Computed values

Formula  Case  Theory  Remark  Core-level C 1s binding-energy shift (relative to C bonded to N and 3 C in gaseous Mo(NtBu)2(NMe2)2) [eV]
α-cristobalite SiO2(101) with OSiMe3 and OH coverages of 2.4 and 2.4 nm⁻²  C atom (in a molecule with no bond to the surface; bonded to N and 3 C; one of 2 alike) of intact adsorbed Mo(NtBu)2(NMe2)2, θ = 0.61 nm⁻²  PBEsol ΔSCF on r²SCAN+rVV10 geometries  not checked against measurements; one of several forms of this termination  -0.73